Calculated properties

[r2SCAN+U, with Ce⁴⁺ and U = 5 eV] SrCeSc2O6 in Pmc2_1, U: 5, valence: 4: position of the lowest empty 4f level by r2SCAN+U = 2.3 eV
[r2SCAN+U, with Eu²⁺ and U = 5 eV] EuH2B2O5 in P31m: position of the lowest empty 4f level by r2SCAN+U = 13.2 eV, position of the highest filled 4f level by r2SCAN+U = 2.3 eV
[r2SCAN+U, with Eu²⁺ and U = 5 eV] Eu2PO3N in Cmc2_1: position of the lowest empty 4f level by r2SCAN+U = 11.4 eV, position of the highest filled 4f level by r2SCAN+U = 1.3 eV
[r2SCAN+U, with Eu²⁺ and U = 5 eV] Eu2SeF2 in P-3m1: position of the lowest empty 4f level by r2SCAN+U = 11.3 eV, position of the highest filled 4f level by r2SCAN+U = 0.8 eV
[r2SCAN+U, with Eu²⁺ and U = 5 eV] Ba2Eu2Bi2O in I4/mmm: position of the lowest empty 4f level by r2SCAN+U = 9.1 eV, position of the highest filled 4f level by r2SCAN+U = -1.2 eV
[r2SCAN+U, with Eu²⁺ and U = 5 eV] EuZnAsF in P4/nmm: position of the lowest empty 4f level by r2SCAN+U = 9.9 eV, position of the highest filled 4f level by r2SCAN+U = -0.8 eV
[r2SCAN+U, with Eu²⁺ and U = 5 eV] Eu2BN2Br in Pnnm: position of the lowest empty 4f level by r2SCAN+U = 10.8 eV, position of the highest filled 4f level by r2SCAN+U = 0.6 eV
[r2SCAN+U, with Eu²⁺ and U = 5 eV] Eu2RuH6 in Fm-3m: position of the lowest empty 4f level by r2SCAN+U = 10.8 eV, position of the highest filled 4f level by r2SCAN+U = 0.5 eV